First-principles data

Compound	Symmetry	Theory	Result
GdIrBi	Pnma	r2SCAN meta-GGA	volume 22.9 Å³ per atom
YRh2Ga2	I4/mmm, tetragonal	r2SCAN meta-GGA	incompressibility 130 GPa